First-principles data

## ordered Al₀.₅In₀.₅Se (Cm, monoclinic)
DFT (r2SCAN) results
energy of formation: -0.7 eV/atom

## Ba3B2Sn3O12 (P-62m)
SevenNet-0 (machine-learned potential) results
energy of formation: -2.3 eV/atom

## TaWV₄ (Cmmm, orthorhombic)
hybrid DFT (HSE06) results
energy of formation: 0.0 eV/atom

## Ga3NPSb (P3m1)
MACE-MPA-0 (machine-learned potential) results
energy of formation: -0.1 eV/atom

## In4S3SeTe2 (R3m)
vdW-DF3-opt2 results
remark: doubtful: it includes the strain energy of another functional's geometry
energy of formation: -0.4 eV/atom

## GaB₂N₂P (P3m1, trigonal)
HSE06+D3(BJ) results
energy of formation: -0.2 eV/atom

## AuBiO₂ (C2/m, monoclinic)
DFT (r2SCAN) results
energy of formation: -0.8 eV/atom

## Rb₂ZrF₄Cl₂ (C2/m, monoclinic)
TM results
energy of formation: -3.0 eV/atom

## Cd₂HgSeTe₂ (Cm, monoclinic)
PET-MAD-S 1.6 (machine-learned potential) results
energy of formation: -0.5 eV/atom

## Y₂ZrAg₃ (P3̄m1, trigonal)
DFT (PBEsol) results
energy of formation: -0.2 eV/atom

## Rb₂TaSI₅ (I4mm, tetragonal)
rSCAN results
remark: doubtful: it includes the strain energy of another functional's geometry
energy of formation: -1.3 eV/atom

## Ir3PtGa4 (P4/mmm)
optB88-vdW results
remark: doubtful: it includes the strain energy of another functional's geometry
energy of formation: -0.3 eV/atom

## TaNb2Al (P4/mmm)
DFT (PBEsol) results
energy of formation: -0.2 eV/atom

## YAu₂Zn₃ (P6/mmm, hexagonal)
DFT (r2SCAN) results
energy of formation: -0.5 eV/atom

## HfTa₃Rh₄ (Cm, monoclinic)
DFT (PBEsol) results
energy of formation: -0.5 eV/atom

## ordered Sn₀.₅Ge₀.₅As (I4̄2d, tetragonal)
DFT (PBEsol) results
energy of formation: 0.1 eV/atom